| crystal | space group | case | experiment | theory | remark | conduction-band effective mass [m0] |
|---|---|---|---|---|---|---|
| Ca3Mg2Cu2As4 | P-3m1 | - | - | TASK | - | 0.47 |
| Al4Ga4S4SeTe3 | P3m1 | - | - | rev-vdW-DF2 | doubtful | 0.19 |
| Cs2S3Si | C2/m | +3% uniaxial strain along [100] | - | HSE | - | 1.27 |
| AgNCO | Cm | - | - | revTPSS | - | 1.01 |
| KTlIn2Cl4 | P2/m | - | - | GGA-PBEsol | doubtful | 0.35 |
| Ne | Fm-3m | - | Ne (solid, Fm-3m): electron mass 0.5 m_e (from Wannier series of methyl iodide impurity, impurity absorption spectra) | mTASK | - | 0.77 |
| ScGa2AlN4 | Pm | - | - | r²SCAN | - | 0.29 |
| BaGeO5Zr | C2/c | - | - | HLE17 | - | 0.74 |
| HgPb6STe6 | R3m | - | - | GGA-PBEsol | doubtful: the gap is so narrow that the bands may be inverted | 0.25 |
| Al6SSe5 | P3m1 | -3% biaxial strain in the (0001) plane | - | r2SCAN+D3(BJ) | doubtful | 0.52 |
| CSe2 | Pa-3 | - | - | LDA | - | 1.38 |
| Ag2F5OP | Imm2 | on the lattice of Ag2AsOF5 | - | HSE | - | 0.62 |
| In3LiP2Te2 | P-4m2 | - | - | GGA-PBEsol | - | 0.09 |
| Pb6Se8Si | F-43m | - | - | GGA-PBEsol | - | 0.37 |
| Al3O7V | R3m | on the lattice of Ga3VO7 | - | r²SCAN | doubtful | 5.45 |
| CaInAlSe4 | I-4 | +1% biaxial strain in the (100) plane | - | GGA-PBEsol | - | 0.26 |
| BaCu2S4Ti | I222 | - | - | GGA-PBEsol | - | 0.66 |
| O2Se | Fdd2 | - | - | GGA-PBEsol | - | 0.59 |
| S6SeTeW4 | P1 | - | - | GLLB-SC | - | 0.59 |
| LiGeBiSe3 | P3m1 | - | - | LDA | - | 0.23 |
| F6GeLiRb | P312 | - | - | GGA-PBEsol | - | 0.71 |
| FH4Na5 | R-3m | +1% biaxial strain in the (0001) plane, other dimensions held | - | GGA-PBEsol | - | 0.50 |
| Cd4ZnS5 | R3m | +2.4% biaxial strain in the (0001) plane | - | r²SCAN | - | 0.16 |
| N8Si5Zr | I-4 | - | - | vdW-DF3-opt2 | - | 1.04 |